DFT results

Within DFT-PBEsol, Y2Pt6Si (space group C2/m) is found to have a density of states within about 0.2 eV of the Fermi energy of 0.383 states/eV per atom, an arithmetic mean of the Voigt and Reuss shear moduli of 62.47 GPa, a Young's modulus E in the Hill approximation of 168.6 GPa, a Poisson's ratio (Voigt–Reuss–Hill average) of 0.349, a longitudinal sound velocity vl (polycrystalline) of 4.284 km/s and a speed of sound (shear waves, polycrystal) of 2.063 km/s.

Within DFT-r2SCAN, SnPo (space group F-43m) is found to have a density of states within about 0.2 eV of the Fermi energy of 0.274 states/eV per atom and a mean magnitude of the group velocity on the Fermi surface of 4.055 10⁵ m/s.

The (100) facet of MoPt4 (space group #87) (12.4 Å thick) was studied in GAM, where its density of states within about 0.2 eV of the Fermi energy equals 0.805 states/eV per atom.

The (100) facet of SrYGa4 (space group #119) (8.4 Å thick) was studied in DFT-r2SCAN, where its density of states within about 0.2 eV of the Fermi energy equals 0.508 states/eV per atom.

Within DFT-PBEsol, La2AuGe (space group #123) is found to have a density of states within about 0.2 eV of the Fermi energy of 0.752 states/eV per atom and a mean magnitude of the group velocity on the Fermi surface of 3.723 10⁵ m/s.

Within r²SCAN+rVV10, the (001) facet of Ni5GeAs2 (space group #71) (11.2 Å thick) is found to have a density of states within about 0.2 eV of the Fermi energy of 0.578 states/eV per atom.

Within optB88-vdW, Ca6AuAg (space group #139) is found to have a density of states within about 0.2 eV of the Fermi energy of 0.936 states/eV per atom.

A nanosheet of MoReS3Te (space group #6) (3-layer stack) was studied in HSE06+D3(BJ) (remark: doubtful: the cells may differ in a second way, such as a distortion that only some of them made, so their differences needn't come from the stated change), where its density of states within about 0.2 eV of the Fermi energy equals 0.456 states/eV per atom.

A (10-11)-cut slab of Y4Rh2Au (approximately 12 Å thick, indexed in the ordered unit cell, with Lu on the outermost Y sites) was studied in DFT-PBEsol, where its density of states within about 0.2 eV of the Fermi energy equals 0.751 states/eV per atom.

The (100) surface of HfTiBi (space group Pnma) (10.9 Å film) was studied in r²SCAN+SOC, where its density of states within about 0.2 eV of the Fermi energy equals 0.854 states/eV per atom.

Within DFT-HSE06, the (100) facet of Sc4AsTe3 (space group #139) (5.7 Å thick) is found to have a density of states within about 0.2 eV of the Fermi energy of 0.541 states/eV per atom.

A (100)-cut slab of TaCo2Ni (roughly 9 Å in thickness, outermost Co sites occupied by Ru) was studied in HISS, where its density of states within about 0.2 eV of the Fermi energy equals 0.329 states/eV per atom, its spin polarization ratio near the Fermi energy equals -6.92 % and its maximum spin magnetic moment on a single atom equals 1.852 Bohr magnetons.

Within MS0, TaNb2Ge2 (space group #127) is found to have a density of states within about 0.2 eV of the Fermi energy of 0.551 states/eV per atom.

Within DFT-PBEsol, the (001) facet of Sc3Te2Se2 (space group #12) (13.6 Å thick) is found to have a density of states within about 0.2 eV of the Fermi energy of 0.340 states/eV per atom.

Within HISS, Ti3Ta2Ru4Co (space group #99) is found to have a density of states within about 0.2 eV of the Fermi energy of 0.501 states/eV per atom.

Within DFT-PBEsol, the (110) facet of Ti2FeCoSb2 (space group #122) (6.2 Å thick) is found to have a density of states within about 0.2 eV of the Fermi energy of 0.813 states/eV per atom, a spin polarization ratio near the Fermi energy of -29.26 % and a maximum spin magnetic moment on a single atom of 1.589 Bohr magnetons.